Computed values

With r2SCAN+rVV10, we obtain for a small electron polaron in Mg2ZnTe3 [Cc] (remark: no self-trapped carrier was found) a trapping energy of 0.00 eV.
With r2SCAN+rVV10, we obtain for P2TeS6 [R3] a layer electron affinity of 4.51 eV, a layer thickness between outermost nuclei of 3.36 Å, a layer strain when freed of 0.2 %, a layer spacing in the crystal of 6.51 Å and a shortest contact between layers of 3.74 Å.